Computed values

Task: estimate the PET-OMAD-S (machine-learned potential) result for tetragonal TiVW (space group P4/nmm, tetragonal).
Answer: arithmetic mean of the Voigt and Reuss shear moduli 29.01 GPa, Young's modulus (Voigt–Reuss–Hill average) 81.98 GPa, elastic stiffness coefficient c11 231.4 GPa, elastic stiffness coefficient c12 131.5 GPa, elastic stiffness coefficient c13 121.8 GPa and elastic stiffness coefficient c33 204.3 GPa

Task: estimate the r2SCAN result for a (110)-oriented surface of tetragonal VNi (space group P4/mmm, tetragonal) (d_slab = 7.0 Å).
Answer: density of states N(E) averaged over approximately EF ± 0.2 eV 1.409 states/eV per atom

Task: estimate the optB88-vdW result for the (110) surface of CaYAuSn (space group F-43m) (10.3 Å film) (remark: doubtful: it includes the strain energy of another functional's geometry).
Answer: γ_surf 0.81 J m⁻²

Task: estimate the HSE06 result for the neutral V_{Ca} defect in hexagonal Ca2Mg2CuP3 (space group P63/mmc, hexagonal) (48-atom simulation cell) (remark: doubtful: the k-mesh, or the interpolation on it, may be too coarse).
Answer: calculated largest eigenvalue gap in the neighborhood of the Fermi level 0.383 eV, calculated energy gap between occupied and unoccupied states 0.000 eV, total spin moment ms of the cell 0.000 Bohr magnetons and largest atomic spin magnetic moment 0.000 Bohr magnetons

Q: What does r²SCAN+D3(BJ) give for a (100)-oriented surface of orthorhombic MgZnSe2 (space group Pmn21, orthorhombic) (d_slab = 6.1 Å)?
A: The IP is 6.12 eV.

Q: What does PBEsol give for orthorhombic CuInS2 (space group Pnma, orthorhombic)?
A: The elastic Debye temperature θD is 292.8 K.
When CuInS2 (roquesite, I-42d) is measured, the Debye temperature is 273 K (extrapolated to 0 K).

Q: What does revTPSS give for the neutral Ge_{Sb} defect in rhombohedral GeSb2Te4 (space group R-3m, rhombohedral) (28-atom simulation cell)?
A: The density of states N(E) averaged over approximately EF ± 0.4 eV is 0.422 states/eV per atom.

Q: What does r2SCAN give for tetragonal MgHfBi (space group I4/mmm, tetragonal)?
A: The density of states N(E) averaged over approximately EF ± 0.4 eV is 0.426 states/eV per atom.

Q: What does r2SCAN give for the Zn_{Ga} defect in tetragonal MgZrGa2 (space group P4/mmm, tetragonal) (1-in-16 replacement)?
A: The ΔE_sub is 0.16 eV.

Task: estimate the DD-r²SCANH result for As substituting for Ga in InGaZnO4 (space group R3m) (1 in 4).
Answer: calculated largest eigenvalue gap in the neighborhood of the Fermi level 2.472 eV and calculated energy gap between occupied and unoccupied states 2.472 eV
In the lab, undoped InGaZnO4 (phase not stated) shows a band gap of 3.4 eV.

Q: What does HSE06 give for a neutral Sb-on-Sr antisite in SrSb2Se4 (space group Fdd2) (28-atom cell, from the pure elements) (remark: doubtful: it includes the strain energy of another functional's geometry)?
A: The E_form is 4.92 eV.

Q: What does HSEsol give for the (001) surface of AgCu3In (space group P-1) (18.2 Å film)?
A: The calculated bandgap energy is 0.00 eV.

Q: What does r²SCAN+D3(BJ) give for the As_{Te} defect in rhombohedral BeTe (space group R-3m, rhombohedral) (1-in-26 replacement)?
A: The length of lattice vector a is 3.916 Å, the lattice constant c is 20.84 Å, the average distance from the dopant site to its 4 nearest neighbors is 2.223 Å and the lattice volume change on a per-atom basis is -1.302 %.

Q: What does r2SCAN give for the (110) surface of BaPtPdAl2 (space group Cmme) (8.9 Å film)?
A: The density of states N(E) averaged over approximately EF ± 0.2 eV is 0.478 states/eV per atom.

Task: estimate the r2SCAN result for tetragonal AgCu4 (space group I4/mmm, tetragonal).
Answer: length of lattice vector a 2.671 Å and lattice constant c 17.74 Å

Q: What does r2SCAN give for Y2CoS (space group P21/m)?
A: The net magnetic moment μ is 0.19 Bohr magnetons per atom.